Simulation summary

* Be3Hg16GdPSe19 (P1), (10-1) surface plane: DFT (r2SCAN) surface energy 0.3 J m-2